Crystal; Case; Theory; Remark; Result
an isolated pair of neutral As and Os atoms; lowest electronic state found, the interaction energy over the bare nuclei's repulsion; scalar-relativistic r²SCAN; "not checked against measurements; lacks spin-orbit coupling, which matters here"; "screening function (1.6 Å apart) 0.000319; screening function (1.8 Å apart) -3.8e-05; screening function (2 Å apart) -0.000181"
an isolated pair of neutral Cs and Bi atoms; lowest electronic state found, the interaction energy over the bare nuclei's repulsion; scalar-relativistic r²SCAN; not checked against measurements; "screening function (0.4 Å apart) 0.0580; screening function (0.45 Å apart) 0.0460; screening function (0.5 Å apart) 0.0373; screening function (0.6 Å apart) 0.0250; screening function (0.7 Å apart) 0.0171; screening function (0.8 Å apart) 0.0121"